First-principles data

Q: What does r²SCAN+rVV10 give for a single N<sub>2</sub> molecule on suspended graphene with a one-ring hexavacancy whose 6 edge carbons are substituted by nitrogen (at the penetration transition state)?
A: The widening of the opening (mean in-plane move of the nearest atoms away from the guest) is 0.02 Å, the largest displacement of an atom of the sheet is 0.02 Å, the deformation energy of the sheet is 0.01 eV and the net spin moment is 0.00 μB.

Q: What does r²SCAN+rVV10 give for one Cl2 molecule on free-standing pristine hexagonal bilayer SiO2 (in its well within the opening)?
A: The widening of the opening (mean in-plane move of the nearest atoms away from the guest) is 0.03 Å, the largest displacement of an atom of the sheet is 0.08 Å and the net spin moment is 0.00 μB.